| formula | space group | functional | bulk modulus B [GPa] |
|---|---|---|---|
| Ag2MgFeF7 weberite | - | r²SCAN+U | 79 |
| orthorhombic Co3Ge | Cmcm, No. 63 | r²SCAN | 193 |
| hexagonal Y6CoSb2 | P-62m, No. 189 | r²SCAN+rVV10 | 64 |
| tetragonal HfZr2AuN | P4/mmm, No. 123 | r²SCAN | 175 |
| tetragonal YBiTe | P4/nmm, No. 129 | r²SCAN+rVV10 | 63 |
| tetragonal CaCrMnC2 | I-4m2, No. 119 | r²SCAN | 106 |
| monoclinic Na2Y3(TeO3)4Cl3 | C2/c, No. 15 | r²SCAN | 51 |
| cubic TiRuRhGa | F-43m, No. 216 | r²SCAN | 230 |
| rhombohedral Ba4FeOs2O12 | R-3m, No. 166 | r²SCAN | 117 |
| orthorhombic Ba2AgO3 | Immm, No. 71 | r²SCAN | 86 |
| In4(P2S6)3 | P21/c | r²SCAN+rVV10 | 28 |
| triclinic C10H16Cl4N6Pd | P-1, No. 2 | r²SCAN+rVV10 | 16 |